At the r2SCAN meta-GGA level, Ta-for-Si substitution at the Σ5 (310)[001] STGB of fluorite CoSi2 (preferred segregation site, areal solute density 1/0.89 nm⁻²) shows a distance between the tantalum solute and its closest cobalt neighbor of 2.53 Å, a distance between the tantalum solute and its closest silicon neighbor of 2.54 Å, an atoms-in-molecules (AIM) charge of the Ta solute atom of 1.23 e and a Voronoi atomic volume of segregated Ta of 14.6 Å³.